Computed values

1. GaMg2LaO5 (No. 2): r2SCAN computed band gap 3.79 eV
2. MoZr2O6 (No. 2): r2SCAN+U gain of a spin spiral over the lowest collinear order 0.0 meV per magnetic atom, angle from collinear of the spiral's nearest spins that turn 0.00 °, twist of the spin spiral 0 ° per nm